First-principles data

r²SCAN+rVV10 on rev-vdW-DF2 geometries run on pristine Ta-terminated θ-TaN (0001) surface, ordered monolayer of the amine C8H19N (R-NH2 → RNH2*, R = octyl), surface density 3.84 molecules per nm², 2 in each cell (remark: not checked against measurements; the uncoated surface has a lower, rebuilt form) finished: average reaction energy per adsorbate (uncoated surface and gas as reference, negative = favourable) = -1.84 eV